DFT results

We ran DFT-HSE06 on RbLa₃F₁₀ (Fm3̄m) and found that its computed band gap is 8.72 eV. When Sc2PSe (R-3m) is calculated with DFT-r2SCAN, the computed band gap is 0.00 eV. We ran DFT-HSE06 on RbAg₂Be₂F₇ (R32) and found that its computed band gap is 4.30 eV. When PbMn(PO₄)₂ (C2/m) is calculated with DFT-HSE06, the computed band gap is 3.22 eV. We ran DFT-HSE06 on Cd2CoBr6 (P-31m) and found that its computed band gap is 3.60 eV. We ran DFT-r2SCAN on Mn₄Cu₂Ga₃ (P6̄m2) and found that its computed band gap is 0.00 eV. We ran DFT-r2SCAN on TaWMo₂ (Imm2) and found that its computed band gap is 0.00 eV. When Sr₅W₃O₁₄ (Cc) is calculated with DFT-HSE06, the computed band gap is 3.84 eV.